[WC] BiZnSbO in P4/nmm, tetragonal, keeping the YZnSbO lattice: density of states N(E) averaged over approximately EF ± 0.2 eV = 0.161 states/eV per atom
[r²SCAN+rVV10] Ni4Ag5 in I4/mmm, tetragonal: cell volume per atom = 14.1 Å³ per atom
[SevenNet-0 (machine-learned potential)] La2MnCo3P4 in P-4m2: cell volume per atom = 15.1 Å³ per atom
[DFT (PBEsol)] MoFe3B4 in Pm, monoclinic: net magnetization = 0.56 μ_B/atom
[PET-OMAD-S+D3(BJ) (machine-learned potential)] tetragonal CHN in I4mm, tetragonal, at p = 0.5 GPa: lowest zone-center optical phonon frequency (negative if imaginary) = 228.5 cm⁻¹
[DFT (PBEsol)] MgHg4Se2Te3 in I-4m2, tetragonal: ΔEf = -0.29 eV per atom
[rVV10] C18H18Br2N2O2 in P-1, triclinic: harmonic mean of the directional hole effective masses = 3.703 m0
[WC] TiMn2Mg in P4/mmm, tetragonal (remark: doubtful): ΔEf = 0.16 eV per atom
[MACE-MPA-0 (machine-learned potential)] LaFeSi in P4/nmm: cell volume per atom = 19.5 Å³ per atom
[HSE06 hybrid DFT] Mo3Co2Ni in P-6m2, hexagonal (remark: doubtful: the reference from which the result counts may be unsound): ΔEf = 0.33 eV per atom
[DFT (PBEsol)] MgGeZnSe3 in P3m1, trigonal: cell volume per atom = 20.2 Å³ per atom
[r2SCAN meta-GGA] Sc4GeSe3 in P2/c, monoclinic: minimum first-shell distance around Sc = 2.642 Å, largest Sc–ligand distance in the first coordination shell = 2.839 Å
[HSE06+D3(BJ)] C18H12N4 in P-1: calculated direct band gap = 2.184 eV
[r²SCAN+rVV10] In2Al6Sb5As3 in P3m1, trigonal: strong optical absorption onset E_onset at 10 μm⁻¹ = 2.466 eV, R at 589 nm = 34.26 %, refractive index n (λ = 589 nm) = 3.810, extinction coefficient at 589 nm = 0.212, refractive index n (λ = 193 nm) = 1.066, extinction coefficient at 193 nm = 2.397
[HSE12s] Fe6GaMg in P4/mmm (remark: doubtful: it relaxed to a cell whose proportions differ from the given one's by over 8%): calculated bandgap = 0.00 eV
[DFT (PBEsol)] SrMnIn3 in Pm-3m, cubic, uniaxial strain ε = +1% along [001]: net magnetization = 0.00 μ_B/atom
[RS-DDH] LuOH in R-3m, rhombohedral: calculated bandgap = 4.37 eV
[HSE12] dihafnium silicide in Pnma, orthorhombic: calculated bandgap = 0.00 eV
[HSE06+D3(BJ)] C3H5N5 in P21/c, monoclinic: calculated bandgap = 5.09 eV
[DFT (PBEsol)] Fe2CoPt2Ni3 in Pmmm, at 8 GPa: density of states N(E) averaged over approximately EF ± 0.2 eV = 0.687 states/eV per atom, spin polarization around the Fermi energy = -41.37 %, largest local magnetic moment (spin contribution) = 2.874 μB
[BEEF-vdW] Ti4NiGaN2 in P-6m2, hexagonal: ΔEf = -1.05 eV per atom
[r²SCAN+D3(BJ)] chlorine azide in Cmc21, orthorhombic, at p = 4 GPa: cell volume per atom = 13.7 Å³ per atom
[r2SCAN meta-GGA] CuWS4 in P2/c, monoclinic: density of states N(E) averaged over approximately EF ± 0.4 eV = 0.475 states/eV per atom
[SG4] Al2Ir in I41/amd, tetragonal: cell volume per atom = 15.4 Å³ per atom
[r2SCAN meta-GGA] ZrAg3 in Pm-3m, cubic, keeping the VAg3 lattice: bulk modulus B = 166 GPa
[DFT (PBEsol)] BeNa2SiTeSe3 in P1, triclinic: ΔEf = -0.72 eV per atom
[MACE-MPA-0 (machine-learned potential)] TaCo4Au in F-43m, cubic: bulk modulus B = 233 GPa
[HSE06 hybrid DFT] NaLaIn2I6 in R3, rhombohedral, uniaxial strain ε = -3% along [0001]: unit-cell parameter a = 8.629 Å, unit-cell parameter c = 21.32 Å, density = 4.179 g cm⁻³, ⟨dNN⟩ = 3.234 Å, minimum first-shell distance around Na = 3.218 Å, largest Na–ligand distance in the first coordination shell = 3.312 Å
[HSE06 hybrid DFT] Sr2YBiO2Te3 in Cm, monoclinic, (001) in-plane biaxial strain of -1.2%: calculated direct band gap = 2.503 eV, E_strained − E_unstrained = 2.188 meV/atom, average in-plane stress (tensile positive) = -0.951 GPa
[PET-OMat-S (machine-learned potential)] Cu2Ag in I4/mmm, tetragonal: cell volume per atom = 13.8 Å³ per atom
[HISS+SOC] Ta3MoN2 in P3m1, trigonal, (0001) in-plane biaxial strain of -3%: density of states N(E) averaged over approximately EF ± 0.2 eV = 0.416 states/eV per atom, E_strained − E_unstrained = 16.23 meV/atom, average in-plane stress (tensile positive) = -8.627 GPa
[DFT (PBEsol)] magnesium fluorozirconate in P4/mmm, tetragonal, 33% unlike-species pairs, P4/mmm ordering: energy relative to the ordered Fm-3m structure = 273.6 meV/atom